Cs2SbO3F (space group I4mm)
functional: HISS
computed minimum direct band gap: 3.816 eV

V2CuRuNi2Ga2 (space group C222)
functional: DFT (PBEsol)
mean atomic volume: 12.3 A^3/atom

NbRuRhCu (space group Pmmm)
functional: optB88-vdW
computed band gap: 0.00 eV

Sr2ZnO3 (space group Pnma), -1% biaxial strain in the (100) plane
functional: DFT (PBEsol)
remark: without LO-TO splitting
highest Γ-point phonon frequency: 519 cm-1

Zr2ZnIn (space group I4/mmm)
functional: r2SCAN meta-GGA
ΔEf: -0.35 eV per atom

NaAlSeS (space group C2)
functional: DFT (PBEsol)
ΔEf: -1.10 eV per atom

AgCuSb2 (space group Amm2)
functional: DFT (PBEsol)
electron-phonon resistivity at 300 K: 14.1 uOhm cm

LaPdCuZn (space group R3m), -2.4% biaxial strain in the (11-20) plane
functional: r2SCAN+D3(BJ)-ATM+SOC
remark: doubtful
E_strain: 9.137 meV/atom